the transfer of one fluorine atom from IrF6* to the surface, leaving IrF5*, on H-modified IrAl(110) (Al/Ir-terminated, 7.8 preadsorbed H/nm²) (surface cell area 1.02 nm²) was studied in rev-vdW-DF2 (remark: the layer rearranges into a higher form than its reference, and a lower one may exist), where its length of the breaking Ir-F bond in the transition state equals 2.38 angstrom, its magnitude of the imaginary vibrational wavenumber at the saddle point, slab kept rigid equals 16 cm-1, its q_Bader(ads) at the TS equals -2.39 e and its ΔZPE‡ (forward) equals -0.01 eV.